ordered Sn0.5Ge0.5Te in No. 8
functional: HSE06, on the structure from r2SCAN+rVV10, of the electrons alone, at long wavelengths
birefringence in HSE06: 0.441
refractive index in HSE06: 5.828

alpha-Ta5Si3 in No. 140
functional: r2SCAN
magnetic moment: 0.0 μB/atom